Task: estimate the RPBE//rev-vdW-DF2 result for the surface step Rh(CH2CHCH2)(CO)2* + O* → Rh(CO)2* + CH2CH(CH2)O* on the (100) face of rhodium (remark: this method puts whole depositions too far uphill).
Answer: reaction energy (each species adsorbed separately) 0.11 eV